Simulation summary

copper (space group Fm-3m), Mn_Cu + H_i defect complex, periodic simulation cell of 108 sites
functional: r²SCAN
pair separation r(Mn–H) for the most stable structure identified: 1.93 angstrom

gaseous MnH(CO)4, name: tetracarbonylhydridomanganese
functional: ωB97X-D3(BJ)
distance between the manganese and hydrogen atoms: 1.577 angstrom
shortest Mn–C bond length (central atom to ligand): 1.797 angstrom
longest Mn(center)–C(ligand) distance: 1.854 angstrom
θ_min(C–Mn–C): 90 deg
largest C–Mn–C bond angle: 161 deg
narrowest C–Mn–H angle: 80 deg